Calculated properties

We ran r²SCAN on wurtzite Al0.75Sc0.25N co-doped with Ca (8.33% of cation sites) and Hf (8.33% of cation sites) (zero stress, one Al28Sc12Hf4Ca4N48 special quasirandom structure (SQS)) and found that its stiffened longitudinal acoustic velocity along c is 7.75 km s⁻¹.
We ran r²SCAN on wurtzite AlN co-doped with Mg (16.7% of cation sites) and Ta (8.33% of cation sites) ((0001) film, ε_xx = ε_yy = -2%, single SQS cell (Al36Mg8Ta4N48)) (remark: not checked against measurements) and found that its stiffened longitudinal acoustic velocity along c is 9.35 km s⁻¹.
When wurtzite AlN co-doped with Sr (12.5% of cation sites) and Si (12.5% of cation sites) (zero stress, one Al36Sr6Si6N48 special quasirandom structure (SQS)) is calculated with r²SCAN, the stiffened longitudinal acoustic velocity along c is 9.62 km s⁻¹.
We ran r2SCAN+rVV10 on AlN (wurtzite), Lu content 16.7% of cation sites ((0001) film, ε_xx = ε_yy = -2%, single SQS cell (Al40Lu8N48)) (remark: not checked against measurements) and found that its stiffened longitudinal acoustic velocity along c is 8.50 km s⁻¹.
When GaN (wurtzite), La content 8.33% of cation sites ((0001) film, ε_xx = ε_yy = -3%, single SQS cell (Ga44La4N48)) is calculated with LDA (remark: not checked against measurements), the stiffened longitudinal acoustic velocity along c is 7.65 km s⁻¹.
We ran r²SCAN on AlN (wurtzite, P6_3mc) ((0001) film, -1% epitaxial strain) (remark: not checked against measurements) and found that its stiffened longitudinal acoustic velocity along c is 11.44 km s⁻¹.
When GaN (wurtzite), Sc content 41.7% of cation sites ((0001) film, ε_xx = ε_yy = 0%, single SQS cell (Ga28Sc20N48)) is calculated with r²SCAN (remark: not checked against measurements), the stiffened longitudinal acoustic velocity along c is 6.93 km s⁻¹.
When wurtzite GaN co-doped with Li (12.5% of cation sites) and P (12.5% of cation sites) (zero stress, one Ga36Li6P6N48 special quasirandom structure (SQS)) is calculated with r2SCAN+rVV10 (remark: not checked against measurements), the stiffened longitudinal acoustic velocity along c is 7.59 km s⁻¹.
When Al0.67Sc0.33N (wurtzite), Gd content 4.17% of cation sites (zero stress, one Al30Sc16Gd2N48 special quasirandom structure (SQS)) is calculated with r²SCAN, the stiffened longitudinal acoustic velocity along c is 8.30 km s⁻¹.
When AlN (wurtzite), La content 4.17% of cation sites (zero stress, one Al46La2N48 special quasirandom structure (SQS)) is calculated with HSE, the stiffened longitudinal acoustic velocity along c is 10.41 km s⁻¹.
When GaN (wurtzite), Sb content 25% of cation sites (zero stress, one Ga36Sb12N48 special quasirandom structure (SQS)) is calculated with r²SCAN (remark: not checked against measurements), the stiffened longitudinal acoustic velocity along c is 6.64 km s⁻¹.
We ran r2SCAN+rVV10 on GaN (wurtzite), Y content 16.7% of cation sites ((0001) film, ε_xx = ε_yy = +3%, single SQS cell (Ga40Y8N48)) (remark: not checked against measurements) and found that its stiffened longitudinal acoustic velocity along c is 6.97 km s⁻¹.
We ran LDA on oxygen-doped wurtzite Al0.83Sc0.17N (12.5% of the anion sites) with 4.17% compensating cation vacancies (zero stress, one Al38Sc8N42O6 special quasirandom structure (SQS)) and found that its stiffened longitudinal acoustic velocity along c is 9.20 km s⁻¹.
We ran LDA on AlN (wurtzite), Sc content 37.5% of cation sites (zero stress, one Al30Sc18N48 special quasirandom structure (SQS)) and found that its stiffened longitudinal acoustic velocity along c is 8.25 km s⁻¹.
We ran r²SCAN on wurtzite AlN with Mg on 8.33% of the cation sites and Si on 8.33% of the cation sites ((0001) film at 0% biaxial strain, one quasi-random Al40Mg4Si4N48 cell) (remark: not checked against measurements) and found that its stiffened longitudinal acoustic velocity along c is 10.93 km s⁻¹.
We ran GGA-PBEsol on wurtzite GaN co-doped with Zn (12.5% of cation sites) and Sn (12.5% of cation sites) (zero stress, one Ga36Zn6Sn6N48 special quasirandom structure (SQS)) (remark: not checked against measurements; the gap is narrow, which makes responses unsure) and found that its stiffened longitudinal acoustic velocity along c is 7.38 km s⁻¹.